KLiRhF6 [P312] / r²SCAN+D3(BJ) / net magnetization: 0.11 Bohr magnetons per atom
MnNiSe2 [P-3m1], (10-10) facet, slab thickness = 12.6 Å / DFT (LDA) / net magnetization: 0.79 Bohr magnetons per atom
LaCo2Pt2Si [Cmmm] / DFT-r2SCAN / net magnetization: 0.40 Bohr magnetons per atom
Pt2Co5Al7 [P2/m] / TPSS / net magnetization: 0.19 Bohr magnetons per atom
CoCu7 [P21/m], (010) surface, 6.2 Å film / DFT-HSE06 (remark: doubtful: the result may owe much to the strain of another method's geometry) / net magnetization: 0.26 Bohr magnetons per atom
CsEuS2 [R-3m] / DFT-PBEsol / net magnetization: 1.50 Bohr magnetons per atom
MnPdAl2 [P4/mmm] / optB86b-vdW+SOC / net magnetization: 0.50 Bohr magnetons per atom
FePdNi3 [P-1], (001) facet, slab thickness = 10.7 Å / HSE12s / net magnetization: 1.31 Bohr magnetons per atom
CrMn2Ni [P4/mmm], (110) facet, slab thickness = 8.2 Å / DFT-PBEsol (remark: doubtful) / net magnetization: 1.07 Bohr magnetons per atom
PdRuF6 [R-3] / optB88-vdW / net magnetization: 0.21 Bohr magnetons per atom
Mn2ZrWO8 [Cmmm], (100) facet, slab thickness = 9.7 Å / HISS (remark: not the ground state) / net magnetization: 0.67 Bohr magnetons per atom
CoAg [P3m1], (11-20) facet, slab thickness = 5.4 Å / DFT-r2SCAN / net magnetization: 0.98 Bohr magnetons per atom
BaAg2VS4 [I222], (010) facet, slab thickness = 10.5 Å / EV93 / net magnetization: 0.12 Bohr magnetons per atom
BaSrLa2CoTe2O12 [R3] / r²SCAN+rVV10 / net magnetization: 0.16 Bohr magnetons per atom
Co3Ni3Cu [P63/m], (10-10) facet, slab thickness = 11.3 Å / DFT-HSE06 (remark: doubtful: the cells may be in different spin or electronic states, so their differences needn't come from the stated change) / net magnetization: 1.20 Bohr magnetons per atom
double perovskite Sr2FeMoO6 [I4/m] / DFT-PBEsol / net magnetization: 0.40 Bohr magnetons per atom; vs observed: saturation moment per atom 0.31 μB (double perovskite, bulk, reduced by Fe/Mo anti-site disorder)